Calculated properties

When Ti4CO [P2/m, No. 10] is calculated with DFT-PBEsol, the min. optical phonon freq. at Γ (imag. as negative) is 177.5 cm-1. When KPbSb [P63mc] is calculated with AM05, the E_f is -0.3 eV per atom. When ordered Mg0.5Hg0.5O [C2/c, No. 15] is calculated with PBEsol+D3(BJ), the hole effective mass (harmonic mean over directions) is 1.087 m₀. When the sodium scandium sulfide NaScS2 [R3m, No. 160] is calculated with LAK (remark: doubtful: it includes the strain energy of another functional's geometry), the E_f is -2.0 eV per atom. When dolomite MgCaC2O6 [R-3, No. 148] (+1% uniaxial strain along [0001]) is calculated with DFT (r2SCAN), the strain energy is 0.177 meV/atom and the σ (uniaxial, tension positive) is 0.888 GPa. When AlRh2Si [P4/mmm] is calculated with optPBE-vdW, the E_f is -0.8 eV per atom. We ran PET-OMAD-S (machine-learned potential) on InSc3BN5 [Imm2, No. 44] and found that its E_f is -0.9 eV per atom. When the V-Pt compound VPt5 [Cmmm, No. 65] is calculated with DFT-PBEsol, the min. optical phonon freq. at Γ (imag. as negative) is 97.49 cm-1. We ran MACE-MPA-0 (machine-learned potential) on SnC5Si2 [Amm2, No. 38] (remark: without LO-TO splitting) and found that its highest Γ-point phonon frequency is 926 cm-1. When K2HSI [P21/m, No. 11] is calculated with DFT-PBEsol, the E_f is -1.1 eV per atom. When the silver indium telluride AgInTe2 [R3m, No. 160] is calculated with DFT (r2SCAN), the electronic density of states near the Fermi level (within about 0.2 eV) is 0.131 states/eV per atom. We ran DFT-PBEsol on Zn5S4Te [P3m1] (remark: without LO-TO splitting) and found that its highest Γ-point phonon frequency is 338 cm-1.